S in P212121, neutral S vacancy (site 1 of 4), 32-atom cell, from the pure elements
functional: r2SCAN+D3(BJ)
formation energy: 0.17 eV

hexagonal CrTiC2 in P63/mmc, neutral missing C atom, 32-atom supercell, referenced to the pure elements
functional: HSE06
remark: doubtful: it includes the strain energy of another functional's geometry
formation energy: 1.11 eV

rhombohedral ordered Zr0.4Ti0.6C in R-3m, neutral missing Zr atom, 40-atom supercell, referenced to the pure elements
functional: GGA-PBEsol
formation energy: 9.26 eV

tetragonal Ga2Pd9Ta in P4/mmm, neutral Pd-on-Ta antisite, 48-atom supercell, referenced to the pure elements
functional: rev-vdW-DF2
remark: doubtful: it includes the strain energy of another functional's geometry
formation energy: 2.61 eV

triclinic TaHfSe2Te2 in P-1, neutral Te-on-Se antisite (next to 2 Hf and 1 Ta), 24-atom supercell, referenced to the pure elements
functional: r2SCAN+D3(BJ)
formation energy: 0.88 eV

Mg2Pt6B in P4/mmm, neutral Ar interstitial, 36-atom cell, from the pure elements
functional: PET-OMat-S (machine-learned potential)
formation energy: 5.23 eV

triclinic Ga6InSb7 in P1, neutral missing Sb atom (site 1 of 7), 28-atom supercell, referenced to the pure elements
functional: GGA-PBEsol
formation energy: 2.47 eV

La2Cu3Ga4Al in P-4m2, neutral Ga vacancy (site 2 of 3), 30-atom cell, from the pure elements
functional: r²SCAN
formation energy: 2.02 eV

cubic IrRuTaSc in F-43m, neutral missing Ta atom, 32-atom supercell, referenced to the pure elements
functional: OFR2
formation energy: 0.91 eV

monoclinic ZnTi10Sb5 in C2, neutral missing Sb atom (next to 10 Ti), 32-atom supercell, referenced to the pure elements
functional: GGA-PBEsol
formation energy: 4.11 eV

triclinic ordered PbCdS0.5Se1.5 in P1, neutral O interstitial, 32-atom supercell, referenced to the pure elements
functional: HSE06
formation energy: -0.03 eV

Y5SiSe5 in P-1, neutral Se interstitial, 33-atom cell, from the pure elements
functional: GGA-PBEsol
remark: doubtful: it relaxed to a cell whose proportions differ from the given one's by over 8%
formation energy: 0.48 eV